Computed values

CsUO3Cl (No. 11) by DFT (r2SCAN) → elastic constant (C46) 1.0 GPa
LiTlZnF4 (P21/m) by hybrid DFT (HSE06) → computed band gap 5.24 eV
Mg2HgS3 (No. 43) by DFT (r2SCAN) → electron effective mass 0.28 electron masses
RbLa(CO3)2 (No. 15) by DFT (r2SCAN) → quadrupole coupling size (La) 30.1 MHz, highest NQR line (La) 6.00 MHz, field gradient Vzz (C) 2.94 ×10²¹ V/m², field gradient's asymmetry (C) 0.21